Within r²SCAN-D4/SMD//B3LYP-D4, the aqueous cleavage of the Ta-N bond of TaO(OH)2-NHTaO(OH)2 (a cluster model of the oxidised surface of a nitride of Ta) by H2O2 (keeping its O-O bond) (3 further explicit waters, etchant at 1 mol/L, a path on which the metal first binds the new group) (remark: this method missed its lab check; rough, as its top isn't a saddle; the metal has fewer neighbors than in many solids, so may react far more easily than its film; the metal may hold too few waters; ωB97M-V's barriers on metals are below measured ones; forms with a further bridge, which can be much lower, were left out) is found to have a Δ‡G at 25 °C (greatest increase from the reactants or any preceding local minimum) of 26.0 kJ mol⁻¹ and a log10 of the pseudo-first-order Eyring rate constant per bond in s⁻¹ at 25 °C and 1 mol/L etchant of 8.2.
the aqueous cleavage of the Si-O bond of SiF3-OB(OH)3⁻ (a cluster model of borosilicate glass) by H3PO4 (3 further explicit waters, etchant at 1 mol/L, associative path) was studied in r²SCAN-D4/SMD//B3LYP-D4 (remark: this method missed its lab check), where its Δ‡G at 25 °C (greatest increase from the reactants or any preceding local minimum) equals 25.7 kJ mol⁻¹ and its log10 of the pseudo-first-order Eyring rate constant per bond in s⁻¹ at 25 °C and 1 mol/L etchant equals 8.3.
the aqueous cleavage of the Si-N bond of Si(NHSiH3)2(NH2)-NHSiH3 (a cluster model of silicon nitride) by water (3 further explicit waters, in pure water, associative path) was studied in r²SCAN-D4/SMD//B3LYP-D4 (remark: this method missed its lab check; ωB97M-V's Si-N barriers are far below those from measured etch rates), where its Δ‡G at 25 °C (greatest increase from the reactants or any preceding local minimum) equals 74.7 kJ mol⁻¹ and its base-10 logarithm of the per-bond Eyring rate (s⁻¹) in neat water at 25 °C equals -0.3.
Within ωB97M-V/C-PCM//B3LYP-D4, the aqueous cleavage of the Al-O bond of Al(OH)2(H2O)-OSi(OH)3 (a cluster model of a silicate of Al) by NH2OH (by its O) (with 3 extra explicit water molecules and 1 M etchant, route where the new group first attaches to the metal) (remark: this method missed its lab check; the metal has fewer neighbors than in many solids, so may react far more easily than its film; the metal may hold too few waters; ωB97M-V's barriers on metals are below measured ones; forms with a further bridge, which can be much lower, were left out) is found to have a Δ‡G at 25 °C (greatest increase from the reactants or any preceding local minimum) of 61.4 kJ mol⁻¹ and a log10 of the pseudo-first-order Eyring rate constant per bond in s⁻¹ at 25 °C and 1 mol/L etchant of 2.0.